Computed values

PBEsol (partly with r2SCAN force constants) + T-matrix and Boltzmann transport gives substitutional Hf on the Al site in AlSb (charge state +1, free-carrier scattering neglected, defect concentration 1 × 10²⁰ cm⁻³) (remark: the same calculation in r2SCAN missed its lab check on dopants that give free carriers) an average phonon-defect scattering rate at 0.5 THz due to the mass difference only of 0.15 ns⁻¹, an average phonon-defect scattering rate at 1 THz due to the mass difference only of 7.1 ns⁻¹, an average phonon-defect scattering rate at 1.5 THz due to the mass difference only of 69 ns⁻¹, an average phonon-defect scattering rate at 2 THz due to the mass difference only of 25 ns⁻¹ and an average phonon-defect scattering rate at 3 THz due to the mass difference only of 8.0 ns⁻¹.

HSE06 (partly with r2SCAN force constants) + T-matrix and Boltzmann transport predicts that substitutional Mo on the In site in bixbyite In2O3 (In site of C2 symmetry, charge state +2, 1 unpaired electrons, carrier scattering excluded, 1×10^20 cm^-3 defects) (remark: the same calculation in r2SCAN missed its lab check on dopants that give free carriers; leaves out scattering by the defect's spin or reorientation) has an average phonon-defect scattering rate at 0.5 THz due to the mass difference only of 0.00040 ns⁻¹, an average phonon-defect scattering rate at 1 THz due to the mass difference only of 0.0063 ns⁻¹, an average phonon-defect scattering rate at 1.5 THz due to the mass difference only of 0.033 ns⁻¹, an average phonon-defect scattering rate at 2 THz due to the mass difference only of 0.12 ns⁻¹, an average phonon-defect scattering rate at 3 THz due to the mass difference only of 0.83 ns⁻¹ and an average phonon-defect scattering rate at 4 THz due to the mass difference only of 3.4 ns⁻¹.